MoO2Cl2 on the SrO-terminated, hydroxylated tetragonal SrTiO3(001) surface (3.3 nm⁻² OH bridging two Sr atoms, 3.3 nm⁻² lattice OH) (coverage 0.83 per nm², intact) was studied in HSE06-D3//r2SCAN+rVV10 (remark: not checked against measurements; the real surface's reconstruction is left out; the surface is metastable, as it has a lower form; at best metastable, as a reacted form is lower in r2SCAN+rVV10), where its adsorption energy, negative when adsorption is favourable equals -3.45 eV.
Within LAK with a full core hole on r2SCAN geometries, the mean spectrum of 8 random O atoms in amorphous indium zinc oxide with an atomic In:Zn ratio of 1:3 (defect-free, quenched sample 6, 1 eV broadening, energy scale calibrated to ZnO's measured peak) (remark: such values missed their lab check; a learned potential made the glass) is found to have an O K-edge absorption onset at a cross section of 0.25 Mb of 531.68 eV, an intensity-weighted mean energy of the O K-edge absorption (528–548 eV) of 538.32 eV and an O K-edge absorption peak energy (single peak) of 534.0 eV.
The reaction H2O(g) → OH* + H* (dissociative adsorption; OH goes to the Ga atom and H to the As atom) at two bonded surface atoms (bare Ga and bare As) on clean GaAs(111)A-(2×2) surface (1.66 nm² cell) was studied in rev-vdW-DF2//r2SCAN+rVV10 (remark: not checked against measurements), where its ΔE_ads before reaction (negative if bound) equals -0.38 eV and its energy of reaction, from isolated reactants to product equals 0.00 eV.
Pt on Si's site near the interface of SiO2 on Si0.75Ge0.25(001) strained to Si (3.4 Å into the Si0.75Ge0.25 from interface 1) was studied in TASK (remark: one site in one model), where its Et − Ev (0/-1), Si0.75Ge0.25 equals 0.47 eV.
Within RPBE//rev-vdW-DF2, the reaction W(CH3)* → W* + CH3* on Si-terminated tetragonal WSi2(112) precovered with 14.5 Si per nm² (1.24 nm² cell) (remark: this method puts whole depositions too far uphill; the surface itself rearranges; an adsorbed state may be short-lived; the search may have missed a lower arrangement of the layer) is found to have a reaction energy for separately adsorbed reactants and products of -1.12 eV.
Within r2SCAN with half a core hole, an O atom (neighbours Ga at 1.82 Å (which has 4 O), In at 2.08 Å (6 O), In at 2.13 Å (5 O)) in amorphous indium gallium zinc oxide with an atomic ratio of In:Ga:Zn = 3:1:1 (defect-free, quenched sample 6, 1 eV broadening, energy scale calibrated to ZnO's measured peak) (remark: such values missed their lab check; a learned potential made the glass) is found to have an O K-edge absorption onset at a cross section of 0.25 Mb of 531.97 eV, an intensity-weighted mean energy of the O K-edge absorption (528–548 eV) of 538.81 eV, a 1st peak energy in O K-XANES (of 4 peaks) of 533.7 eV, an energy of the 2nd of 4 maxima in the oxygen K-edge X-ray absorption spectrum of 535.6 eV, an O K-edge XAS peak energy E_peak (3rd of 4) of 538.2 eV and an E_peak (O K-edge XAS, peak 4 of 4) of 541.3 eV.
A Hf atom (bonded to 4 Br, and to 2 N of the surface) of intact adsorbed HfBr4 on a-Si2N2O carrying 1.7 NH2, 3.4 OH and 3.4 NH groups per square nanometre (coverage 0.85 per nm²) was studied in r2SCAN on r2SCAN+rVV10 geometries (remark: one small patch, and a learned potential made the glass; the surface is metastable, as it has a lower form), where its Q_Bader of Hf (ground state) equals 2.30 e, its Bader charge on core-ionised Hf, counting the hole's positive charge equals 2.21 e and its number of electrons gained by the adsorbate on core-hole formation from Bader analysis, which overestimates the charge transfer equals 0.22.
Within HSE06 on r2SCAN geometries, an O atom (neighbours In at 2.04 Å (which has 5 O), In at 2.12 Å (5 O), In at 2.27 Å (6 O); 3.03 Å from the defect) at an O vacancy (charge +2; the missing O was bonded to 4 In; nearest metals In at 2.6 Å, In at 2.7 Å, In at 2.7 Å, In at 2.8 Å and Zn at 3.4 Å) in amorphous In-Zn oxide (In:Zn = 1:1) (remark: such values missed their lab check; a learned potential made the glass; includes a lasting rearrangement of the glass) is found to have a ¹⁷O C_Q of 3.39 MHz and a quadrupole asymmetry parameter η of 0.69.
the reaction Ru(C6H6)(chd)* → Ru(C6H6)* + chd* on Ru(10-15) precovered with 5.9 O per nm² (1.69 nm² cell, chd: 1,3-cyclohexadiene) was studied in harmonic transition-state theory on RPBE//rev-vdW-DF2 (remark: the layer rearranges into a higher form than its reference, and a lower one may exist; an adsorbate's ring lies on the surface, and has nearly left its metal; the barrier may be far too high, as the path may not begin at the reactant's lowest pose; the search may have missed a lower arrangement of the layer; no saddle was found on the path; may be too fast, as any rise to the separated fragments isn't counted), where its log10 k_fwd (s⁻¹) at 200 °C equals 12.7, its log10 k_fwd (s⁻¹) at 300 °C equals 13.1 and its log10 k_fwd (s⁻¹) at 400 °C equals 13.1.
Al(CH3)2Cl adsorbed on the I-precovered (5.2 nm⁻²), Al/Sc-terminated Al3Sc(111) surface (1.16 nm² cell) was studied in rev-vdW-DF2 (remark: the layer rearranges into a higher form than its reference, and a lower one may exist), where its minimum bond length from adsorbed-species chlorine to surface scandium equals 2.61 Å, its aluminum–carbon bond length in the adsorbate equals 1.96 Å and its aluminum–chlorine bond length in the adsorbate equals 2.28 Å.
A P dopant on a Mg site in normal spinel magnesium aluminium oxide was studied in r2SCAN with HSE06 band edges (remark: an unsure finite-size correction; the host's gap may be too narrow), where its ε(+/3+) − Ev equals 4.45 eV and its Ec − ε(+/3+) equals 2.73 eV.
Within hybrid DFT (HSE06), an added O atom (bonded to 1 Si at 1.60 Å and 1 Hf at 2.08 Å with an angle of 162°; 0.6 Å into the amorphous HfO2 from the interface) at a Si dangling bond (backed by three Si) with added O (charge -1; 0.1 Å into the amorphous HfO2 from the interface) in a stack of HfO2-on-silicon system with (001) substrate orientation (remark: one small model of the interface) is found to have an IAO partial charge on O in the ground state of -0.87 e.
Within rev-vdW-DF2, the band of the antisymmetric deformation of CH3 bonded to Si (6 modes per cell) at the reacting site before the step O-SiMe3* + SiH2(NEt2)2 → O-SiH2(NEt2)* + SiMe3(NEt2) (earlier: SiMe3(NMe2) binds at O-H and loses NMe2 as HNMe2) on hydroxylated α-cristobalite SiO2(101) (single silanols, 4.9 OH/nm²) (1.6 nm² cell) (remark: not checked against measurements) is found to have an IR intensity per cell with the field normal to the surface of 8.1 km/mol.
Ge at the coincidence interface of Ir(111) with O-terminated α-quartz SiO2(0001) (substituting on the most compressed Ir site, one solute atom per 0.83 nm², matched at 13:4 surface cells, rotated by 13.9°, SiO2 strained by -0.4% and -0.4%) was studied in DFT (r2SCAN) (remark: not checked against measurements; an idealized interface, with no sites tried inside the SiO2; the partner has distorted; may depend strongly on the coverage), where its segregation energy relative to a substitutional site in bulk Ir (negative = favorable segregation) equals -1.17 eV.
An In atom (bonded to 5 O; 2.83 Å from the defect) at interstitial H (charge -1; as H on metal; nearest metals Zn at 1.6 Å, In at 1.9 Å, In at 2.8 Å, Ga at 3.1 Å and In at 3.4 Å) in amorphous In-Ga-Zn oxide (In:Ga:Zn = 3:2:1) was studied in DFT (r2SCAN) (remark: not checked against measurements; a learned potential made the glass; usually not the lowest form at this charge; includes a lasting rearrangement of the glass; without the cell's charged background, about 0.2 eV higher per unit of positive charge; with the core hole its sign may differ), where its ΔEB(In 1s, initial state) with respect to the pristine-film In average equals 0.00 eV and its initial-state In 1s core-level binding energy shift relative to the same atom in the defect-free structure equals 0.40 eV.
A B dopant on a Si site neighboring a Ga dopant on a Si site in 4H-carborundum [P63mc] (4H polytype, charge -1, spin 1/2, on the hexagonal site of Si and the hexagonal site of Si, about C1 symmetry, nucleus: Si with 4 C at 1.88 to 1.90 Å, 1.89 Å from the atom with the most spin) was studied in hybrid DFT (HSE06) (remark: the isotropic part lacks core polarization), where its A_iso(²⁹Si) equals 21.0 MHz and its silicon-29 dipolar hyperfine coupling constant (A∥ − A_iso)/2 equals 0.44 MHz.
Within r2SCAN+rVV10, Al2O3 (amorphous, OH-terminated, rearranged) with Cl substituted for OH at an areal density of 3.6 nm⁻² (1.11 nm² cell) (remark: a rebuilt layer, which a real surface needn't reach; one patch of a glass that a learned potential made) is found to have a mean interatomic distance, prior to modification, along the Al–O back bonds that stay intact, for surface Al binding 1 added Cl of 1.821 Å and a mean Al–O back-bond length after modification, intact back bonds of surface Al bonded to 1 added Cl of 1.849 Å.
A Mg dopant on a Hf site neighboring H in an interstitial position in hafnium zirconate [Pc] (net spin 1 μB at charge 0 and 0 μB at charge -1, in a metastable form at charge -1) was studied in DFT (r2SCAN) (remark: one charge is never the lowest (negative U); such values missed their lab check), where its ħω_eff, charge state q = 0, along the 0/-1 configuration coordinate equals 30 meV, its lattice relaxation energy in charge state -1, starting from the relaxed structure of charge state 0 equals 1.18 eV, its mean number of phonons emitted (Huang–Rhys factor) on relaxing in charge state -1 from the charge 0 geometry equals 26, its ħω_eff, charge state q = -1, along the 0/-1 configuration coordinate equals 39 meV and its full width at half maximum of the emission band at 0 K for electron capture at charge 0 equals 0.58 eV.
Within rev-vdW-DF2, the elementary step Mo(N(CH3)2)4* → Mo(CH3NCH2)(N(CH3)2)3* + H* on the Al-covered Mo(110) surface (14.3 Al atoms nm⁻²) (1.75 nm² cell) (remark: this method missed its lab check on clean surfaces' barriers; the barrier may be too high, as the path starts above the reactants' lowest state; it binds differently on the clean surface) is found to have a transition-state destabilisation relative to the clean surface, both energies referenced to the gas (positive = less stable) of 3.49 eV.
The etch step F(g) → F (on its neighbour Si), with the surface's Si-Si parted (the first reaction of F• near the Si-Si back bond of (*Si)2(*SiH)SiF) on Si(100)(2×1)-H, one H atop each dimer atom (1.18 nm² cell) was studied in r2SCAN+rVV10 (remark: its electronic state is in doubt), where its reaction ZPE change, ΔZPE_rxn (product minus separated reactants) equals 0.04 eV.
Y on Hf's site next to interstitial H in monoclinic HfO2 [P21/c] (net spin 1 μB at charge -1 and 0 μB at charge -2, in a metastable form at charge -2) was studied in HISS (remark: one charge is never the lowest (negative U); a lower electronic state was found; the pair isn't bound at some charges; such values missed their lab check), where its vertical electron photoionization energy of the defect in charge state -2 equals 0.93 eV.
An unsupported nanowire of diameter 0.63 nm with its axis along [110], made of Os2Al3 [I4/mmm] (10 atoms per repeat, as Al6Os4) was studied in DFT (r2SCAN) (remark: this method missed its lab check on elements' work functions; magnetic here, unlike the bulk, perhaps spuriously), where its workfunction ϕ equals 4.15 eV.
Within ωB97M-V/SMD//B3LYP-D4, the Ge–H oxidation reaction between the germanium model cluster GeH2(GeH3)-H and H2SO5 in water (3 further explicit waters, etchant at 1 mol/L, its parts already together, one-step oxidation) (remark: this method missed its lab check; B3LYP-D4 and ωB97M-V disagree, so the saddle may be misplaced; probably too high, as this functional overestimates saddles with a long O-O bond; ωB97M-V's barriers for Ge and SiGe are far above those from measured etch rates) is found to have a free energy of activation ΔG_act (25 °C, max. rise from reactants or any prior minimum) of 125.2 kJ/mol and a log10 of the reaction rate per bond in 1/s from the Eyring equation at 25 °C with the preassociated etchant complex at 1 M of -9.1.
Within LAK on r2SCAN geometries, an O atom (bonded to 2 In and 2 Zn at 1.92 to 2.23 Å) in amorphous In-Zn oxide (In:Zn = 2:1) (defect-free, quenched sample 7) (remark: such values missed their lab check; a learned potential made the glass) is found to have a ¹⁷O C_Q of 1.91 MHz.
Within PBE0-D3(BJ) on r2SCAN+rVV10 geometries, one Ar atom in a-MgSiO3 (at one cell's bottleneck, in a ring of 5 Mg, 2 Si and 7 O atoms, centred 1.27 Å from the nearest atom of the undisturbed glass, closest contact Ar to O 2.48 Å) (remark: not checked against measurements; a learned potential made the glass; bonds of the glass change) is found to have an activation energy of permeability (peak of the lowest-barrier path across the glass, gas-phase reference) of 2.70 eV and a diffusion barrier (highest point on the lowest-barrier path through the glass, relative to the lowest-energy site) of 2.71 eV.
an O vacancy with added H and F near the interface of monoclinic HfO2(001) on amorphous SiO2 (0.2 Å into the monoclinic HfO2 from interface 1) was studied in DFT (r2SCAN) (remark: one site in one model; the defect moves or rebonds away from this site; includes a wider rearrangement of the stack; not checked against measurements), where its passivation reaction energy (negative if exothermic) exchanging atoms with H2 molecules and F2 molecules (Fermi level at mid-gap of monoclinic HfO2) equals -3.81 eV and its passivation reaction energy (negative if exothermic) from HF (Fermi level at mid-gap of monoclinic HfO2) equals -0.99 eV.
Nb on Zr's site next to Si on Zr's site in monoclinic ZrO2 [P21/c] (charge -1, spin 1, about C1 symmetry, nucleus: Nb with 7 O at 2.15 to 2.30 Å, part of the defect and with the most spin) was studied in hybrid DFT (HSE06) (remark: not checked against measurements), where its ⁹³Nb NQCC equals -28.5 MHz and its η equals 0.83.
The reaction NH3(g) → NH2* + H* (dissociative adsorption; NH2 goes to the In atom and H to the P atom) at the two atoms of one dimer (bare In and bare P) on clean InP(001)-2×4 with mixed dimers (2.77 nm² cell) was studied in r2SCAN+rVV10, where its TS bond length of the new N-In bond equals 2.17 Å, its TS bond length of the new H-P bond equals 1.56 Å, its TS bond length of the scissile N-H bond equals 1.64 Å and its saddle-point imaginary-mode frequency (lower bound) equals 827 cm^-1.
A vanadium dopant on a Pb site in lead zirconate titanate 50/50 [R3m] (on the 3a site with 9 O neighbours at a mean 2.77 Å) was studied in DD-RSH-CAM, where its distance between V and its nearest neighbor O in the -1 charge state equals 2.01 Å, its Δr(V) from the lattice site, q = -1 equals 0.73 Å, its distance between V and its nearest neighbor O in the -3 charge state equals 2.09 Å and its Δr(V) from the lattice site, q = -3 equals 1.37 Å.
Within r2SCAN with half a core hole, an O atom (neighbours Ga at 1.83 Å (which has 4 O), Ga at 1.91 Å (5 O), In at 2.07 Å (6 O)) in amorphous indium gallium zinc oxide with an atomic ratio of In:Ga:Zn = 2:1:1 (defect-free, quenched sample 6, 1 eV broadening, energy scale calibrated to ZnO's measured peak) (remark: not checked against measurements; a learned potential made the glass) is found to have an O K-edge absorption cross section at the 1st of 2 peaks of 1.39 Mb and an absolute height of the 2nd of 2 peaks in the oxygen K-edge absorption spectrum of 0.84 Mb.
A Zn atom (with a share of the trapped electrons; neighbours O at 2.00, 2.24 and 2.26 Å; H at 1.67 Å; nearest metal Zn at 2.46 Å; 1.67 Å from the defect) at an O vacancy with one H 2.7 Å away (charge -1; as H on metal; the missing O was bonded to 1 In and 3 Zn; the metals nearest to the vacant site are Zn at 1.6 Å, Zn at 1.8 Å, In at 2.0 Å, Zn at 2.2 Å and Zn at 3.1 Å) in amorphous indium gallium zinc oxide with an atomic ratio of In:Ga:Zn = 5:1:6 was studied in DFT (r2SCAN) (remark: such values missed their lab check; a learned potential made the glass; it may ionize in a larger cell; metals trap two of the electrons, and in HSE06 such forms are almost never as stable as charge +1), where its ⁶⁷Zn quadrupolar coupling constant C_Q equals 9.9 MHz and its quadrupole asymmetry parameter η equals 0.41.
Within DD-r2SCAN, C on B's site in BN [F-43m] (net spin 0 μB at charge +1 and 1 μB at charge 0) (remark: one charge is never the lowest (negative U); from an extrapolated curve; such barriers missed their lab check, and real ones can be far lower) is found to have a ΔEb for electron capture, q = +1 (classical, from potential energy curves along the configuration coordinate) of 0.22 eV, a Marcus-theory energy barrier to electron capture, initial charge +1 of 0.15 eV and a Marcus-theory energy barrier to hole capture, initial charge 0 of 1.22 eV.